First-principles data

At the PET-OMAD, Reuss's bound at 300 K (on a structure that the potential relaxed and DFT didn't) level, CaCdPb (P-62m, no. 189) shows a MLIP-predicted bulk modulus (Reuss average) at room temperature of 34 GPa.

According to a learned potential, Reuss's bound at 300 K, on a structure that the potential relaxed and DFT didn't, BaCu2Se2 (Pnma) has a MLIP-predicted bulk modulus (Reuss average) at room temperature of 60.1 GPa.

According to a learned potential, Reuss's bound at 300 K, on a structure that the potential relaxed and DFT didn't, LaIr6CuGa9 (I4mm) has a MLIP-predicted bulk modulus (Reuss average) at room temperature of 156.2 GPa.

At the a learned potential, Reuss's bound at 300 K, on a structure that the potential relaxed and DFT didn't level, CuZn3 (Pnma) shows a MLIP-predicted bulk modulus (Reuss average) at room temperature of 91.1 GPa.

At the a learned potential, Reuss's bound at 300 K, on a structure that the potential relaxed and DFT didn't level, LaCo4B4 (P42/n, no. 86) shows a MLIP-predicted bulk modulus (Reuss average) at room temperature of 192.6 GPa.

According to PET-OMAD, Reuss's bound at 300 K (on a structure that the potential relaxed and DFT didn't), CaOsGeSi (Cmcm, no. 63) has a MLIP-predicted bulk modulus (Reuss average) at room temperature of 89 GPa.

At the a learned potential, Reuss's bound at 300 K, on a structure that the potential relaxed and DFT didn't level, InMo3Te3 (P63/m) shows a MLIP-predicted bulk modulus (Reuss average) at room temperature of 33.4 GPa.

At the PET-OMAD, Reuss's bound at 300 K, on a structure that the potential relaxed and DFT didn't level, LiPd3H4 (Pm-3m) shows a MLIP-predicted bulk modulus (Reuss average) at room temperature of 157 GPa.